Calculated properties

At the r²SCAN on r²SCAN+rVV10 geometries level, a surface Ir atom (bonded to O and 9 Ir, and to I of the adsorbate; 1.1 Å below the adsorbate-free surface's top heavy atom; one of 3 alike) beside intact adsorbed HfI4 on Ir(111)-(2×2) with 0.25 ML of O in fcc sites (0.98 nm⁻² coverage) (remark: partly dissociated, with a bond stretched by over 18%; at best metastable, as a reacted form is lower; a bond of the surface opens) shows a ground-state Bader charge of Ir of 0.21 e, a net Bader charge of the core-ionized iridium atom, core-hole charge included of 0.04 e and an initial-state Ir 4f7/2 CLS range over like atoms (max − min) of 0.08 eV.